Q: What does ωB97X-D3(BJ) give for the homogeneous gas-phase protolytic reaction between Zn(C$_{2}$H$_{5}$)(NH$_{2}$) and NH$_{3}$ producing Zn(NH$_{2}$)$_{2}$ and C$_{2}$H$_{6}$?
A: The Zn-C distance (reacting bond in the first reactant) is 1.94 Å, the Zn-C Mayer bond order (reacting bond in the first reactant) is 1.01, the Hirshfeld charge on the Zn in the first reactant is 0.50 e, the H-N distance (reacting bond in the second reactant) is 1.01 Å and the H-N Mayer bond order (reacting bond in the second reactant) is 1.00.